First-principles data

## rhombohedral intermetallic CaCoNi2Ga4 (R-3m, #166)
AM05 results
calculated band gap Eg: 0.0 eV

## RbRuF6 (rubidium ruthenium fluoride), thin (11-20)-oriented layer, slab thickness of about 8 Å
DFT-PBEsol results
calculated band gap Eg: 1.3 eV